DFT results

Formula & Space group & Method & Result \\
\hline
ScZr$_{5}$In$_{2}$ & #55 & r2SCAN & theoretical electronic band gap 0.00 eV \\
Sc$_{4}$Pd$_{2}$PtAu & #166 & r2SCAN & reflectance trough wavelength 450 nm; R at the reflectance dip 19 % \\
Ag$_{2}$GaAlTe$_{4}$ & #82 & r2SCAN+rVV10 & m$_{h}$* (ab plane) 0.61 m0; c-axis hole effective mass 0.34 m0 \\
KMnAcCl$_{6}$ & #163 & r2SCAN+U+rVV10 & mean Mn spin moment together with the spin it induces in its surroundings 5 μB \\
CaZn$_{2}$Al & #63 & r2SCAN & number of electrons in occupied 3d states per Zn atom 10; occupied Zn 3d band centre relative to E$_{F}$ -7.32 eV; number of electrons in occupied 3p states per Al atom 3.5; occupied Al 3p band centre relative to E$_{F}$ -2.21 eV \\
Sc12C5S & C2/m & r2SCAN & ρλ along the worst axis 188 ×10⁻¹⁶ Ω m²; degree of spin polarization of the current -28 % \\
CaLa3Ir & C2 & r2SCAN & nearest-neighbour La–Ir distance 2.66 Å; nearest-neighbour Ca–Ir distance 2.87 Å \\
RbHgSb & #194 & r2SCAN+rVV10 & formation energy from the elements -0.46 eV per atom \\
ordered YMg$_{0.2}$Zn$_{0.8}$ & #123 & r2SCAN & formation energy from the elements -0.33 eV per atom \\
Fr$_{2}$NaTbI$_{6}$ & #225 & r2SCAN+rVV10 & average electron effective mass 1.30 m0 \\
Tl$_{3}$NpI$_{2}$Br$_{6}$ & #12 & r2SCAN+U & average Bader volume of Tl 32.0 Å³; average Bader volume of Np 19.7 Å³; average Bader volume of I 54.3 Å³; average Bader volume of Br 41.1 Å³ \\
AgCuHgF6 & P42nm & r2SCAN & nearest-neighbour Cu–F distance 1.91 Å; nearest-neighbour Hg–F distance 2.24 Å; nearest-neighbour Ag–F distance 2.25 Å \\